{"compound": "Mg₄Co₃IrSn₄", "space_group": "I4̄2m, no. 121", "method": "vdW-DF-cx+SOC", "density of states within about 0.4 eV of the Fermi level [states/eV per atom]": 0.594, "largest spin moment on one atom [μB]": 0.298, "largest orbital moment on one atom, in size [μB]": 0.020}
{"compound": "BaZn₃Ga", "space_group": "I4mm, no. 107", "system": "neutral Ba monovacancy (V_Ba), supercell of 25 atoms", "method": "HSE06", "density of states within about 0.4 eV of the Fermi level [states/eV per atom]": 0.442}